{"formula": "monoclinic In10GaSn", "sg": "C2, no. 5", "xc": "r²SCAN", "mean density of states in a window of roughly ±0.4 eV centred on EF [states/eV per atom]": 0.446}
{"formula": "Cu2SSe", "sg": "P3m1", "case": "-1.5% biaxial strain in the (0001) plane", "xc": "BLYP", "mean density of states in a window of roughly ±0.4 eV centred on EF [states/eV per atom]": 0.382, "energy relative to the unstrained structure [meV atom⁻¹]": 3.606, "average of the two in-plane principal stresses (tension taken as positive) [GPa]": -1.904}
{"formula": "HfWO4", "sg": "P21/c", "case": "-1% uniaxial strain along [010]", "xc": "LDA", "mean density of states in a window of roughly ±0.4 eV centred on EF [states/eV per atom]": 0.555, "energy relative to the unstrained structure [meV atom⁻¹]": 0.431, "longitudinal stress in uniaxial tension (+) or compression (−) [GPa]": -1.052}
{"formula": "tetragonal PbSiGe2", "sg": "P-4m2, no. 115", "case": "P222 order", "xc": "r²SCAN", "remark": "doubtful", "mean density of states in a window of roughly ±0.4 eV centred on EF [states/eV per atom]": 0.099}
{"formula": "orthorhombic NbWV2O8", "sg": "Cmm2, no. 35", "case": "+1.2% biaxial strain in the (100) plane", "xc": "PBE", "mean density of states in a window of roughly ±0.4 eV centred on EF [states/eV per atom]": 0.394, "electron spin polarization in an energy window around EF [%]": 20.21, "maximum spin magnetic moment on a single atom [μ_B]": 1.569}
{"formula": "TaNb3S8", "sg": "P2/m", "case": "-1% biaxial strain in the (001) plane", "xc": "PBE+D3(BJ)", "mean density of states in a window of roughly ±0.4 eV centred on EF [states/eV per atom]": 0.462, "energy relative to the unstrained structure [meV atom⁻¹]": 2.546, "average of the two in-plane principal stresses (tension taken as positive) [GPa]": -2.020}
{"formula": "hexagonal pentaniobium trisilicide", "sg": "P6_3/mcm, no. 193", "case": "at 4 GPa", "xc": "PBE", "mean density of states in a window of roughly ±0.4 eV centred on EF [states/eV per atom]": 0.691}
{"formula": "orthorhombic Hf2ZrTaO8", "sg": "Pmm2, no. 25", "xc": "r²SCAN", "remark": "doubtful", "mean density of states in a window of roughly ±0.4 eV centred on EF [states/eV per atom]": 0.279}
{"formula": "hexagonal GaWN2", "sg": "P6_3/mmc, no. 194", "case": "on the lattice of FeWN2", "xc": "WC", "mean density of states in a window of roughly ±0.4 eV centred on EF [states/eV per atom]": 0.348}
{"formula": "hexagonal YCr6Ge6", "sg": "P6/mmm, no. 191", "case": "-0.5% uniaxial strain along [0001]", "xc": "PBE", "mean density of states in a window of roughly ±0.4 eV centred on EF [states/eV per atom]": 0.789}
{"formula": "trigonal Ag5SnPbO6", "sg": "P312, no. 149", "case": "-2.25% uniaxial strain along [11-20], other dimensions held", "xc": "RPBE", "mean density of states in a window of roughly ±0.4 eV centred on EF [states/eV per atom]": 0.125}
{"formula": "monoclinic HfW2VSi4", "sg": "Pm, no. 6", "xc": "PBEsol", "mean density of states in a window of roughly ±0.4 eV centred on EF [states/eV per atom]": 0.606, "electron spin polarization in an energy window around EF [%]": 3.88, "maximum spin magnetic moment on a single atom [μ_B]": 0.558}
{"formula": "orthorhombic MnFe2Pt2Pd7", "sg": "Pmm2, no. 25", "xc": "r²SCAN", "mean density of states in a window of roughly ±0.4 eV centred on EF [states/eV per atom]": 0.639, "electron spin polarization in an energy window around EF [%]": -29.52, "maximum spin magnetic moment on a single atom [μ_B]": 4.120}
{"formula": "cubic CoNi3Si8", "sg": "Pm-3m, no. 221", "case": "+6.75% shear strain between [001] and [110]", "xc": "LDA", "remark": "doubtful", "mean density of states in a window of roughly ±0.4 eV centred on EF [states/eV per atom]": 0.216}
{"formula": "Fe9Co7", "sg": "Pm-3m", "xc": "PBE", "mean density of states in a window of roughly ±0.4 eV centred on EF [states/eV per atom]": 0.627, "electron spin polarization in an energy window around EF [%]": -45.38, "maximum spin magnetic moment on a single atom [μ_B]": 2.762}
{"formula": "NiMn", "sg": "P4/mmm", "case": "+0.75% uniaxial strain along [001]", "xc": "PBE", "remark": "doubtful", "mean density of states in a window of roughly ±0.4 eV centred on EF [states/eV per atom]": 0.937}
{"formula": "monoclinic WMo3Se3Te5", "sg": "Pm, no. 6", "case": "+1.5% biaxial strain in the (001) plane", "xc": "PBE", "mean density of states in a window of roughly ±0.4 eV centred on EF [states/eV per atom]": 0.332}
{"formula": "hexagonal WMo2N3", "sg": "P-6m2, no. 187", "xc": "r²SCAN", "mean density of states in a window of roughly ±0.4 eV centred on EF [states/eV per atom]": 0.440}
{"formula": "Ta3AlC2 MAX phase", "case": "-2.25% biaxial strain in the (0001) plane", "xc": "PBEsol", "mean density of states in a window of roughly ±0.4 eV centred on EF [states/eV per atom]": 0.155}
{"formula": "hexagonal Nb4C3Si", "sg": "P6_3/mmc, no. 194", "xc": "WC", "mean density of states in a window of roughly ±0.4 eV centred on EF [states/eV per atom]": 0.434}
{"formula": "Mg2Mn3AlSe8", "sg": "R-3m", "case": "+2% biaxial strain in the (11-20) plane", "xc": "PBE", "mean density of states in a window of roughly ±0.4 eV centred on EF [states/eV per atom]": 0.331, "electron spin polarization in an energy window around EF [%]": 85.74, "maximum spin magnetic moment on a single atom [μ_B]": 3.821}
{"formula": "CoSi2", "sg": "Cmce", "case": "on the lattice of CoGe2", "xc": "PBE", "mean density of states in a window of roughly ±0.4 eV centred on EF [states/eV per atom]": 0.431}
{"formula": "Mo2WSe9", "sg": "P-3m1", "xc": "PBEsol", "mean density of states in a window of roughly ±0.4 eV centred on EF [states/eV per atom]": 0.791}
{"formula": "orthorhombic PtAl4", "sg": "Ccce, no. 68", "xc": "LDA", "mean density of states in a window of roughly ±0.4 eV centred on EF [states/eV per atom]": 0.392}
{"formula": "trigonal In3Ga3N4As2", "sg": "P3m1, no. 156", "case": "+0.75% uniaxial strain along [0001]", "xc": "PBE", "mean density of states in a window of roughly ±0.4 eV centred on EF [states/eV per atom]": 0.168}
{"formula": "trigonal Pd3Au2CuSn6", "sg": "P-3m1, no. 164", "xc": "PW91", "mean density of states in a window of roughly ±0.4 eV centred on EF [states/eV per atom]": 0.404}
{"formula": "Ti2NbN3", "sg": "Fmmm", "xc": "LDA", "mean density of states in a window of roughly ±0.4 eV centred on EF [states/eV per atom]": 0.419}
{"formula": "MoO2", "sg": "Fd-3m", "xc": "PBEsol", "mean density of states in a window of roughly ±0.4 eV centred on EF [states/eV per atom]": 0.617, "G_VRH [GPa]": 32.12, "VRH Young's modulus [GPa]": 87.67, "stiffness matrix element C11 [GPa]": 160.9, "stiffness matrix element C12 [GPa]": 81.39, "stiffness matrix element C44 [GPa]": 27.85}
{"formula": "monoclinic Sb4P3I3", "sg": "Pm, no. 6", "case": "at 2 GPa", "xc": "WC", "mean density of states in a window of roughly ±0.4 eV centred on EF [states/eV per atom]": 0.275}
{"formula": "cubic Al3S4", "sg": "Fd-3m, no. 227", "case": "+1.12% shear strain between [001] and [110]", "xc": "PBE", "mean density of states in a window of roughly ±0.4 eV centred on EF [states/eV per atom]": 0.235}
{"formula": "hexagonal TaNb5N6", "sg": "P-6, no. 174", "xc": "SCAN", "mean density of states in a window of roughly ±0.4 eV centred on EF [states/eV per atom]": 0.130}
{"formula": "trigonal TiTa5Al2C4", "sg": "P3m1, no. 156", "case": "-2.4% uniaxial strain along [11-20], other dimensions held", "xc": "PBEsol", "mean density of states in a window of roughly ±0.4 eV centred on EF [states/eV per atom]": 0.269}